hcp Ru [P63/mmc], Ag substituting for Ru, 2.78% Ag
functional: DFT (PBEsol)
density of states N(E) averaged over approximately EF ± 0.4 eV: 0.786 states/eV per atom

L12 Ni3Sn, substitutional Ir impurity at the Ni site, 1 in 24
functional: vdW-DF3-opt1
density of states N(E) averaged over approximately EF ± 0.4 eV: 0.909 states/eV per atom

TaSn3S4Se4 [Pm]
functional: DFT-LDA
density of states N(E) averaged over approximately EF ± 0.4 eV: 0.232 states/eV per atom

AgBF5 [P4/n], O substituting for F (2-fold site), 5% O
functional: DFT-LDA
density of states N(E) averaged over approximately EF ± 0.4 eV: 0.258 states/eV per atom